WGeC2 in P-4m2 by MACE-MPA-0 (machine-learned potential) → lowest q = 0 optical phonon frequency ν_opt (minus sign if imaginary) 124.0 1/cm